Compound; Space group; System; Method; Result
monoclinic Li3HTeO4; P21/m; neutral Li on the Te site (Li_Te), 36 atoms per supercell; HSE06+D3(BJ); "calculated energy of the lowest unoccupied state relative to the highest occupied state 2.496 eV; total spin magnetic moment of the cell 3 μ_B; maximum local spin moment 0.948 μ_B"
In2GaAl5N8; Cm; neutral Ga interstitial, 32-atom cell; B3LYP; calculated energy of the lowest unoccupied state relative to the highest occupied state 0.000 eV
trigonal Bi2SrO6; P-31m; substitutional Co on the Bi site (Co_Bi), 1 out of 6; LDA; calculated energy of the lowest unoccupied state relative to the highest occupied state 0.000 eV
CuZnGaSe3; Cm; -; LDA; calculated energy of the lowest unoccupied state relative to the highest occupied state 0.018 eV